Crystal & Symmetry & Case & Functional & Remark & Result \\
\hline
Pd2Si & P-62m & O trapped at a vacancy of Pd, the lowest of the inequivalent Pd sites, O next to 2 Si & r2SCAN meta-GGA & rough, from a coarse k-mesh & relaxation volume 5.7 Å^3 \\
O_i defect in amorphous In-Zn oxide, cation ratio In:Zn = 1:2 & - & at a site where it rests at charge 0 as a peroxide ion, with O bonded to Zn at 1.99 Å, In at 2.13 Å, Zn at 2.45 Å, and O bonded to Zn at 2.08 Å, In at 2.30 Å, In at 2.31 Å & r2SCAN meta-GGA & a learned potential made the glass; not checked against measurements, and a related check on crystals missed; the RPA puts such levels lower in energy; one site in one model; includes a lasting rearrangement of the glass & (0/2-) CTL below the CBM 0.62 eV \\
fluorinated bixbyite In2O3(111), with 10.1 F per nm² & - & band of the In-F stretch of F bonded to two In (4 modes per cell), 1.8 nm² per periodic cell & r²SCAN+rVV10 & such values missed their lab check in r2SCAN+rVV10; one of several forms of this termination; noisy force constants; less sure, as it couples to atoms that were held & lowest harmonic frequency in the band 404 cm⁻¹; harmonic frequency ω of the band's highest-frequency mode 452 cm⁻¹; vibrational wavenumber (harmonic, probing field normal to the surface) 427 cm⁻¹; harmonic vibrational frequency (E ∥ surface) 433 cm⁻¹ \\
adsorbate-free α-Al2O3(0001) & - & ordered monolayer of the phosphonic acid C8H19O3P (R-PO(OH)2 → RPO3H* + H*, R = octyl, H* on a surface anion) & BEEF-vdW on rev-vdW-DF2 geometries & this kind of calculation missed its lab check; at one density or more, protons moved, so the layer isn't quite the equation's product; at one density or more, includes a rearrangement of the surface & optimal packing density among 2.56, 3.41 and 5.11 (lowest energy per molecule) 2.56 molecules/nm² \\
gaseous SiF2(NHtBu)⁻ & - & singlet, anion of: (tert-butylamido)difluorosilicon & ωB97X-D3(BJ) & - & minimum Si–F distance between central atom and ligand 1.686 Å; maximum Si–F distance (central atom to ligand) 1.699 Å; distance between the silicon and nitrogen atoms 1.792 Å; θ(F–Si–F) 94 °; ∠F–Si–N 100 ° \\
post-reaction complex for the gas-phase ligand metathesis MoF5 + AlH3 → MoHF4 + AlH2F & - & S = 1/2 & ωB97X-D3(BJ) & - & F-Al Mayer bond order (extra bond between the reactants) 0.73; net Hirshfeld charge on the first reactant moiety -0.30 e; fragment spin population of reactant 1 0.99 \\
amorphous InGaZnO4 & - & O atom (bonded to 2 In and 1 Zn at 1.92 to 2.07 Å), defect-free, melt-quenched sample 8 & r²SCAN with semicore states & such values missed their lab check; a learned potential made the glass & ¹⁷O quadrupole coupling constant (C_Q) 5.10 MHz \\
R3m InGaZnO4 with Al substituted for 6.25% of the Ga atoms (7.7×10²⁰ cm⁻³) & - & crystal with separate Ga and Zn layers, neutral dopants in a periodic supercell, undoped r2SCAN lattice parameters, without SOC & r2SCAN meta-GGA & not checked against measurements & doping-induced valence band edge shift (aligned at the host cores) -0.005 eV; valence-band-edge spectral weight after doping 99 %; Al contribution to the valence band maximum 0.0 %; dopant-induced CB edge shift (host-core reference) 0.028 eV; unfolded spectral weight of the conduction band minimum 100 %; Al contribution to the conduction band minimum 0.5 % \\
gas-phase reaction Si(NH2)(NMe2)3 → Si(NMe2)3 + NH2 & - & - & a collision-limit estimate on ωB97M(2)//PBE0-D3(BJ) & not checked against measurements & log10 of an upper bound on the high-pressure rate constant in s⁻¹ at 200 °C -32.6; log10 of an upper bound on the high-pressure rate constant in s⁻¹ at 300 °C -23.7; log10 of an upper bound on the high-pressure rate constant in s⁻¹ at 400 °C -17.4 \\
gaseous NiHCl & - & - & ωB97M-V//ωB97X-D3(BJ) & the singlet is spin-contaminated, so the true gap may be twice this & ΔE(triplet → singlet) 43.7 kJ mol⁻¹ \\
the aqueous half-reaction [V(OH)(H2O)5]²⁺ + H⁺ + e⁻ ⇌ [V(H2O)6]²⁺ & - & - & r²SCAN-D4/SMD//B3LYP-D4 with 12 explicit outer waters & the method's mean absolute error on like measurements is 0.30 V & standard redox potential (vs. SHE) -0.35 V \\
hexagonal hafnium osmium silicide (HfOsSi) & #189 & - & r2SCAN meta-GGA & not checked against measurements; the lattice has imaginary phonons at 295 K in one or more functionals & contribution of open sheets to the total Fermi surface area 90 %; relative Fermi surface area of closed hole-like pockets 7 %; fraction of the total Fermi surface area in closed electron pockets 3 % \\
one Ar atom on free-standing monolayer h-BN with a divacancy & - & at the transition state for passing through & r²SCAN+rVV10 & bonds of the sheet break open & highest harmonic normal-mode frequency of the guest with all host atoms fixed 334 cm⁻¹; 2nd largest harmonic wavenumber from the guest-only partial Hessian (sheet frozen) 321 cm⁻¹ \\
γ-TiAl(110) (Al termination) with an OH adlayer & - & slab cell with a surface area of 1.37 nm² & r²SCAN+rVV10//rev-vdW-DF2 & not checked against measurements; the surface itself rearranges; lies above a mixture of thinner and denser layers in rev-vdW-DF2; the slab's lower magnetic state isn't used & mean energy of formation per adsorbate from H2O(g) and H2(g) at 4.4 per nm² -1.51 eV; mean energy of formation per adsorbate from H2O(g) and H2(g) at 6.6 per nm² -1.50 eV \\
monoclinic Hf0.25Zr0.75O2 (P21/c) & - & zero pressure, one Zr24Hf8O64 SQS & r²SCAN+rVV10 & - & mean Bader net atomic charge on hafnium 2.72 e; mean Bader net atomic charge on zirconium 2.68 e; mean Bader net atomic charge on oxygen -1.35 e \\
C & Fd-3m & Au on C's site, in its lowest form at each charge & DD-r²SCAN & the spin is unsure & algebraically smallest eigenvalue of P_ij, the elastic dipole tensor, in the -1 charge state with E_F at the valence-band edge (positive if the crystal expands) 42.4 eV; intermediate principal value of the force dipole tensor (elastic dipole, positive for dilation of the crystal) in the -1 charge state, E_F at the valence band top 42.4 eV; largest elastic dipole eigenvalue at charge -1, Fermi energy at the valence-band maximum (positive if the lattice expands) 57.1 eV \\
formation of Br⁻ and neutral AlBr2(py) by DEA to AlBr3(py) in the gas phase & - & py: pyridine & r²SCAN-D4//ωB97X-D3(BJ) & not checked against measurements & thermodynamic threshold energy at 0 K 1.13 eV \\
interstitial H in amorphous In-Ga-Zn-O with an In:Ga:Zn atomic ratio of 1:4:1 & - & S8 (174-atom structural model) & r²SCAN + transition-state theory & a learned potential made the glass; not checked against measurements & D_H/D_D at 100 °C 2.7; D_H/D_D at 200 °C 2.2; D_H/D_D at 300 °C 1.9; D_H/D_D at 400 °C 1.8 \\
clean (0001) facet of Co & - & butanal adsorbed, in-plane cell area 0.84 nm² & transition-state theory on optB88-vdW//r²SCAN+rVV10 & not checked against measurements & activation energy for molecular desorption from the Arrhenius equation at 250 °C 0.97 eV; common logarithm of k_des in s⁻¹ for the molecularly adsorbed species leaving intact at 150 °C 6.4; common logarithm of k_des in s⁻¹ for the molecularly adsorbed species leaving intact at 250 °C 8.6; common logarithm of k_des in s⁻¹ for the molecularly adsorbed species leaving intact at 350 °C 10.1; common logarithm of k_des in s⁻¹ for the molecularly adsorbed species leaving intact at 450 °C 11.2 \\
gaseous Ta(OEt) & - & name: ethoxotantalum & r²SCAN-D4//ωB97X-D3(BJ) & not checked against measurements; a ground state's spin is unsure & IE_ad 6.12 eV \\
CH2CN* on Si-terminated IrSi(011) (setting with b < a < c) & - & - & rev-vdW-DF2 & - & shortest C–Si bond length between adsorbate and surface 2.06 Å; shortest N–Si bond length between adsorbate and surface 1.94 Å; C–H bond distance in the adsorbate 1.10 Å; d_C–C of the adsorbed species 1.41 Å; C–N bond distance in the adsorbate 1.18 Å \\
alpha-calcium difluoride & - & boron at the calcium position & r2SCAN meta-GGA & - & Bader charge on B for defect charge state q = +1 2.53 e; Bader charge on B for defect charge state q = -1 0.96 e; Bader charge on B for defect charge state q = -2 0.22 e; Bader charge on B for defect charge state q = -3 -0.42 e \\
Mo(CO)6 on Si(111) whose top Si atoms each carry one H & - & molecularly adsorbed at 0.87 per nm² & HSE06-D3//r²SCAN+rVV10 & not checked against measurements & adsorption energy, negative when adsorption is favourable -0.42 eV \\
the product complex of the gas-phase ligand exchange MoF6 + Al(C2H5)3 → Mo(C2H5)F5 + Al(C2H5)2F & - & singlet & PW6B95-D3(BJ)//ωB97X-D3(BJ) & not checked against measurements & H(298 K) − ΣH(free reactants, 298 K) -209.8 kJ mol⁻¹ \\
anatase titania & #141 & nitrogen at the oxygen position, q = 0, S = 1/2, approximately C_2v symmetry & DD-PBE0 on HSE06 geometries & this charge is never the stable one & net spin magnetization summed over all N sites 0.81 electrons; net spin magnetization summed over all O sites 0.22 electrons; net spin magnetization summed over all Ti sites -0.03 electrons \\
Gd-doped polar orthorhombic ZrO2 (Pca2₁) with Gd on 6.25% of cation sites and charge-compensating vacancies on 1.56% of O sites & - & cell and ions relaxed to zero stress, single Zr30Gd2O63 SQS cell, single-domain state, 1 along the long axis, 3 along P measured from the fluorite phase & r2SCAN meta-GGA & not checked against measurements & elastic tensor component C11 338 GPa; elastic tensor component C22 376 GPa; elastic tensor component C33 382 GPa; elastic tensor component C23 131 GPa; elastic tensor component C13 109 GPa; elastic tensor component C12 137 GPa \\
formation of SiF3* and an adsorbed chlorine atom from SiClF3* on silicon-terminated C49-type TiSi2(021) (Miller indices for a < c < b) & - & - & harmonic transition-state theory on optB88-vdW//rev-vdW-DF2 & the same calculation in rev-vdW-DF2 missed its lab check on barriers; the saddle is mainly another motion than the bond's breaking & log10 k_fwd (s⁻¹) at 200 °C 7.9; log10 k_fwd (s⁻¹) at 300 °C 8.6; log10 k_fwd (s⁻¹) at 400 °C 9.1; common logarithm of the rate constant of the back reaction in s⁻¹ per site, at 300 °C and unit coverages 0.0; log10 of the probability of reaction per surface impingement from the gas at 300 °C -4.6 \\
gas-phase reaction NbF2 → NbF + F & - & - & a collision-limit estimate on r²SCAN-D4//PBE0-D3(BJ) & not checked against measurements & log10 of an upper bound on the high-pressure rate constant in s⁻¹ at 200 °C -54.2; log10 of an upper bound on the high-pressure rate constant in s⁻¹ at 300 °C -41.8; log10 of an upper bound on the high-pressure rate constant in s⁻¹ at 400 °C -33.2 \\
vapor-phase ligand metathesis of Ti(CH3)Cl3 with BH3 giving TiHCl3 and BH2CH3 & - & - & r²SCAN-D4//ωB97X-D3(BJ) & not checked against measurements; the saddle lies below the separated products; part of the path wasn't followed, so the barrier may be higher & ΔH‡(298 K) from separated reactants on the singlet surface -0.3 kJ mol⁻¹ \\
pair of neutral Cl and Tc atoms in vacuum & - & lowest-energy electronic solution found, classical scattering integral over the repulsive part of the pair potential, energy as E_CM & scalar-relativistic LDA & not checked against measurements & elastic momentum-transfer cross section Q_m at 100 eV 3.74 Å²; elastic momentum-transfer cross section Q_m at 300 eV 2.35 Å²; elastic momentum-transfer cross section Q_m at 1000 eV 1.22 Å²; elastic momentum-transfer cross section Q_m at 3000 eV 0.592 Å² \\
gas-phase dissociation SbCl2(OEt) → SbCl2 + OEt & - & - & ωB97M-V//ωB97X-D3(BJ) & not checked against measurements; a structure keeps a stray imaginary mode & dissociation energy at 0 K 3.05 eV \\
the gas-phase ion-pair formation e⁻ + SiCl3(OCH2CF3) → SiCl2(OCH2CF3)⁺ (rearranged) + Cl⁻ + e⁻ & - & - & r²SCAN-D4//ωB97X-D3(BJ) & not checked against measurements & thermodynamic threshold energy at 0 K 7.79 eV \\